compound  system  theory  remark  nuclear quadrupole coupling constant C_Q of ⁷¹Ga [MHz]  ηQ
non-crystalline InGaZnO4  Ga atom (bonded to 4 O; 3.49 Å from the defect) at an O vacancy holding one H (charge +1; as H on metal; the missing O was bonded to 1 In, 1 Ga and 1 Zn; nearest metals Ga at 1.8 Å, Zn at 2.1 Å, In at 2.4 Å, Zn at 3.0 Å and Ga at 3.5 Å)  DFT (r2SCAN)  such values missed their lab check; a learned potential made the glass; includes a lasting rearrangement of the glass  -14.7  0.76